First-principles data

beta-FeB [Pnma] by r2SCAN -> shear modulus G 164.5 GPa, Young's modulus E 401 GPa [experimental value: Young's modulus = 343 GPa (298 K)]
RuMgGdB₆ [Pbam] by r2SCAN -> shear modulus G 182 GPa, Young's modulus E 421 GPa